DFT results

Q: What does LAK on r2SCAN geometries give for an O atom (bonded to 4 In; 3.78 Å from the defect) (the higher in coupling of 2 such) at interstitial H (charge -1; as a hydroxyl; nearest metals In at 2.4 Å, In at 2.7 Å, In at 2.7 Å, In at 2.8 Å and Zn at 2.8 Å) in amorphous indium-zinc oxide (2:1 In:Zn) (remark: such values missed their lab check; a learned potential made the glass; the structure isn't a minimum in HSE06; it may ionize in a larger cell; metals trap two of the electrons, and in HSE06 such forms are almost never as stable as charge +1)?
A: The nuclear quadrupole coupling constant C_Q of ¹⁷O is 2.54 MHz.